r²SCAN+rVV10 predicts that the reaction O-H* + AlCl3 → O-AlCl2* + HCl (first ligand exchange) on hydroxylated α-Al2O3(0001) slab carrying 5.1 terminal OH and 5.1 bridging OH groups per square nanometre (1.37 nm² surface cell) has a post-step minus pre-step surface dipole moment per cell (outward positive, any released gas excluded) of -0.02 e Å. G0W0@ωB97X-D3(BJ)//ωB97X-D3(BJ) predicts that gaseous MnCp(NH2) (name: amido(cyclopentadienyl)manganese) (remark: not checked against measurements) has an ionization energy of occupied level 1, counted from the highest, degenerate levels grouped of 7.5 eV, an ionization energy of occupied level 2, counted from the highest, degenerate levels grouped of 8.2 eV, an ionization energy of occupied level 3, counted from the highest, degenerate levels grouped of 8.6 eV, an ionization energy of occupied level 4, counted from the highest, degenerate levels grouped of 8.9 eV, an ionization energy of occupied level 5, counted from the highest, degenerate levels grouped of 9.0 eV and an ionization energy of occupied level 6, counted from the highest, degenerate levels grouped of 9.8 eV. ωB97X-D3(BJ) predicts that the initial complex of Ti(C2H5)F3 with Zn(C2H5)2 on the gas-phase ligand-exchange pathway to Ti(C2H5)2F2 + Zn(C2H5)F (in the singlet electronic state) has a S − S(separated reactants) at 298 K and 1 bar of -175.7 J/(mol K) and a Hirshfeld partial charge summed over the first reactant's atoms of -0.05 e. r2SCAN predicts that rhodium monosilicide (P2_13) (B20 structure, relaxed tension in the [111] direction) has a volume change at 15% tensile strain of 6.2 %, a volume change at 17.5% tensile strain of 7.2 %, a volume change at 20% tensile strain of 7.7 %, a volume change at 22.5% tensile strain of 8.1 % and a volume change at 25% tensile strain of 8.4 %. r²SCAN ΔSCF on HSE06 geometries predicts that an O atom (bonded to 1 H at 1.00 Å, 1 Ga at 1.86 Å and 2 Zn at 2.13 to 2.28 Å; bonded to the added H; 6.8 Å into the amorphous InGaZnO4 from the interface) at W on Ga's site with added H (charge +4; 6.8 Å into the amorphous InGaZnO4 from the interface) in a stack of amorphous InGaZnO4 capped with amorphous SiO2 (remark: atoms' shifts narrowly missed their lab check; one small model of the interface; includes a wider rearrangement of the stack; an unsure alignment) has an O 1s core-level shift relative to the same atom in the defect-free structure of 2.49 eV. r²SCAN+rVV10 gives the reaction NH2(g) + H* → NH3(g) (abstraction by a radical) at a surface N adatom on H-passivated InN(0001) (2×2) surface with N adatoms (surface cell area 1.30 nm²) a d(N–H) at the TS (bond formed) of 1.20 Å, a transition-state interatomic distance of the N–H bond broken in the reaction of 1.40 Å and a lower bound on ν‡ (imaginary mode, absolute value) of 756 cm^-1. PBEsol ΔSCF on r²SCAN+rVV10 geometries predicts that an F atom (bonded to Si of the surface; F-surface Si 1.64 Å) of reacted F2 (split into 2 × F (on Si)) on Si(111):Cl with a single Cl on every topmost Si atom (adsorbate coverage of 0.87 per nm²) (remark: other products may be lower) has a BE(F 1s) relative to E_vac of the surface prior to adsorption (single-line experimental calibration) of 691.42 eV. r2SCAN gives a defect pair of a Zr-on-Hf substitution and the Li interstitial in monoclinic hafnium(IV) oxide (q = +1) (remark: such values missed their lab check) an O 1s ΔBE (initial state, defective minus perfect crystal, 2-atom average at 3.1 Å from the defect center) of 0.29 eV, an O 1s binding energy shift relative to defect-free bulk in the initial-state approximation (single atom 3.3 Å from the defect centre) of 0.15 eV, an O 1s binding energy shift relative to defect-free bulk in the initial-state approximation (single atom 3.6 Å from the defect centre) of 0.18 eV, an O 1s binding energy shift relative to defect-free bulk in the initial-state approximation (single atom 3.7 Å from the defect centre) of 0.19 eV, an O 1s binding energy shift relative to defect-free bulk in the initial-state approximation (single atom 3.9 Å from the defect centre) of 0.34 eV and an O 1s binding energy shift relative to defect-free bulk in the initial-state approximation (single atom 4.0 Å from the defect centre) of 0.33 eV. r2SCAN predicts that an O atom (bonded to 1 In and 2 Ga at 1.79 to 2.22 Å) in amorphous oxide with a metal composition of In:Ga:Zn = 1:3:2 (non-defective cell, melt-quench realization 8) (remark: such values missed their lab check; a learned potential made the glass) has a ¹⁷O NMR quadrupolar coupling parameter C_Q of 5.37 MHz and an EFG tensor asymmetry of 0.64. DD-PBE0 on HSE06 geometries gives Nb on Sn's site next to Zn on Sn's site in rutile SnO2 (P42/mnm) (charge +1, spin 1, about C1 symmetry, nucleus: Nb with 6 O at 1.83 to 2.10 Å, part of the defect, 4.89 Å from the atom with the most spin) (remark: transition-metal guests' couplings missed their lab check) a ⁹³Nb isotropic hyperfine coupling constant of -0.27 MHz and a dipolar ⁹³Nb hyperfine coupling T (A∥ = A_iso + 2T) of 0.12 MHz. ωB97M-V//ωB97X-D3(BJ) predicts that Ta(CH3)3Cl2 + GeH4 → TaH(CH3)2Cl2 + GeH3CH3 (gas-phase ligand exchange) (remark: not checked against measurements) has an activation enthalpy at 298 K relative to the separated reactants on the singlet surface of 143.7 kJ mol⁻¹. HSE06 gives missing N atom near the interface of a HfO2 film on GaN(0001) (3.5 Å into the GaN from interface 2 (N-face (000-1) GaN against HfO2), site bonded to 4 Ga) (remark: one site in one model; this method missed its lab check) a thermodynamic charge-state transition energy (+3/+1) from the valence band top of GaN of 0.79 eV, a (+3/+1) charge transition level below the CBM of GaN of 2.42 eV, a thermodynamic charge-state transition energy (+3/+1) measured from the valence band top of amorphous HfO2 of 1.43 eV, a conduction band minimum of amorphous HfO2 minus the (+3/+1) charge transition level of 4.12 eV, a thermodynamic charge-state transition energy (+1/-1) from the valence band top of GaN of 3.15 eV and a (+1/-1) charge transition level below the CBM of GaN of 0.06 eV. rev-vdW-DF2 predicts that the band of the Si-O stretch of O bonded to Hf and Si (mixed with the Hf-O stretch of O bonded to Hf and Si; one mode per cell) at the reacting site before the step Hf-O-H* + Zr(NMe2)4 → Hf-O-Zr(NMe2)3* + HNMe2 (earlier: HfCl4 binds at O-H and loses Cl as HCl, then H2O replaces the grafted group's Cl with OH, releasing HCl (three times)) on Q³ α-cristobalite SiO2(101) surface (4.9 SiOH nm⁻²) (1.6 nm² supercell) has an average length of the stretching bonds of 1.621 Å. DD-PBE0 on HSE06 geometries gives F on O's site next to Ga on Zr's site in monoclinic ZrO2 (P21/c) (charge -1, spin 1/2, on the O site with 3 Zr at a mean 2.09 Å, about C1 symmetry, nucleus: Ga with 3 O at 1.92 to 2.07 Å, part of the defect and with the most spin) (remark: this charge is never the stable one; the isotropic part lacks core polarization) a ⁶⁹Ga isotropic hyperfine coupling of 7520 MHz and an axial hyperfine coupling constant b of ⁶⁹Ga (with A∥ = a + 2b) of 40.5 MHz. HSE06 predicts that a defect pair of a Mg-on-B substitution and the H interstitial in zinc-blende boron nitride (charge +1, spin 1/2, about Cs symmetry, nucleus: N with 4 B at 1.55 to 1.57 Å, 2.36 Å from the atom with the most spin) (remark: probably depends on the cell's size) has an isotropic hyperfine parameter A_iso of ¹⁴N of 3.87 MHz, an axial part b of the ¹⁴N hyperfine interaction (A∥ = a_iso + 2b) of 3.87 MHz, a ¹⁴N quadrupole coupling constant e²qQ/h of 0.52 MHz, an asymmetry parameter of the electric-field-gradient (EFG) tensor of 0.28, a spin-up minus spin-down electron count in the atom's Voronoi cell of 0.060 electrons and a N_s↑ − N_s↓ in the atom's PAW sphere of 0.002 electrons. HSE06 on r²SCAN geometries gives a Ga atom (bonded to 5 O at 1.85 to 2.04 Å) in amorphous oxide with a metal composition of In:Ga:Zn = 1:2:1 (non-defective cell, melt-quench realization 8) (remark: such values missed their lab check; a learned potential made the glass) a gallium-71 quadrupolar coupling C_Q of 13.5 MHz. harmonic transition-state theory on optB88-vdW//rev-vdW-DF2 gives scission of Al(C2H5)2* into Al(C2H5)* and C2H5* on Al-terminated ZrAl3 (110) in the D0₂₃ (ZrAl3-type) structure (remark: the same calculation in rev-vdW-DF2 missed its lab check on barriers; no saddle, as the path falls straight to the products; a reactant or product has no intact minimum) a log10 of the reverse rate constant in s⁻¹ at 300 °C, per site at unit coverages of 11.1. rev-vdW-DF2//r²SCAN+rVV10 gives the etch step (*Ge)(*Si)Si(OH)2 + H2O(g) + H2O(g) → (*Si)Si(OH)3 + *GeH + H2O(g) (H2O breaking the Si-Ge back bond, with a second H2O as the proton's relay; once the site has reacted with 1 H2O) on H-terminated Si0.5Ge0.5(100)-(2×1) with one H per dimer atom (at the Si that loses its 2.40 Å bond, starting from O at 1.64 and 1.65 Å, Si at 2.36 Å and Ge at 2.40 Å, 1.22 nm² surface cell) (remark: not checked against measurements; one random arrangement of the alloy) a total adsorption energy of the two co-adsorbed reactants (negative for exothermic adsorption) of -1.04 eV, an energy of reaction for infinitely separated reactants and products of -0.52 eV, an energy of the adsorbed products relative to the separated reactants of -0.82 eV and a desorption energy of the gas-phase product of 0.30 eV. r²SCAN ΔSCF on r²SCAN+rVV10 geometries predicts that an S atom (in C2H5S; bonded to C, and to 3 La of the surface) of reacted EtSH (split into C2H5S (on La) and H (on O)) on pristine (0001) facet of hexagonal-phase La2O3 (adsorbate coverage of 0.83 per nm²) (remark: not checked against measurements; other products may be lower; a little less sure, as it converged slowly) has a S 2p3/2 binding energy shift vs. S bound to H and C in gaseous EtSH of -3.43 eV and a final-state (screening) part of the S 2p3/2 shift (relative to S bonded to H and C in gaseous EtSH) of -2.21 eV. r²SCAN + T-matrix and Boltzmann transport gives a Cu-on-Ga substitution in wurtzite gallium mononitride (P6_3mc) (neutral defect with 2 unpaired electrons, directionally averaged) (remark: this method missed its lab check; leaves out scattering by the defect's spin or reorientation; rough, as it's largely extrapolated to long waves; rough, as its electronic state depends on the k-points) a lattice thermal conductivity at 300 K for a defect concentration of 1 × 10²¹ cm⁻³ of 37.4 W/m-K. LC-ωPBE-D3(BJ)/SMD//B3LYP-D4 gives the aqueous reaction Si(NH2)3-NH2 + F⁻ (Si–N cleavage, SiN_x cluster model) (associative attack at 1 molar etchant, with 6 more water molecules included explicitly) (remark: this method missed its lab check) a free energy of the product complex with respect to the isolated reactants at 25 °C of -36.8 kJ mol⁻¹. r²SCAN+rVV10 gives Ba-doped monoclinic HfO2 (P21/c) with Ba on 6.25% of cation sites and charge-compensating vacancies on 3.12% of O sites (coherent with the (111) plane of the polar phase at +2% biaxial strain, in its own most stable orientation, one SQS supercell (Hf30Ba2O62)) (remark: not checked against measurements; the monoclinic phase is strongly distorted) a pseudocubic short-axis length of 5.102 Å, an intermediate-length cell edge in the pseudocubic setting of 5.203 Å and a largest pseudocubic lattice parameter of 5.432 Å. r²SCAN+rVV10 gives a shorted Hf0.5Zr0.5O2-based FeCAP (Pca21 phase, (001) orientation) with CoSi2(001) electrodes terminated by silicon (8 cation planes thick, ordered alloy, fluorite-type CoSi2 strained to fit the film, abrupt single-domain model, polarization counted from cubic fluorite, with 1/2 O removed for each outermost cation at its top interface, at the bottom electrode) (remark: this method missed its lab check; the electrode is strained by up to 5.1%; includes any change in the interface's bonding) a Δφ_Bn on switching P from pointing toward the electrode to pointing away from it of -0.09 eV and an eff. screening length of -0.008 Å. r2SCAN predicts that K on Mg's site in MgZnO2 (Pmc21) (an ordered alloy) has a Bader charge of the K atom in charge state -1 of 0.77 e.